DFT results

- monoclinic AgH3NBr [#11]: hybrid DFT (HSE06) formation energy per atom -0.45 eV per atom
- trigonal SnW3Se8 [#164]: LDA+SOC (remark: doubtful: it includes the strain energy of another functional's geometry) formation energy per atom -0.18 eV per atom
- monoclinic ordered Ta0.5Nb0.5S2 [#12]: MS-PBEl (remark: doubtful: it includes the strain energy of another functional's geometry) formation energy per atom -0.97 eV per atom
- K2PdHg2Cl8 [C2/m]: DFT (r2SCAN) formation energy per atom -1.23 eV per atom
- monoclinic ordered CrSn0.5Si1.5 [#5]: DFT-PBEsol formation energy per atom -0.03 eV per atom
- MgCdZnSe3 [Imm2]: DFT (r2SCAN) formation energy per atom -1.01 eV per atom
- trigonal ZrP2O6F2 [#164]: rVV10 formation energy per atom -2.81 eV per atom
- orthorhombic CoTeI [#59]: hybrid DFT (HSE06) (remark: doubtful: it includes the strain energy of another functional's geometry) formation energy per atom -0.24 eV per atom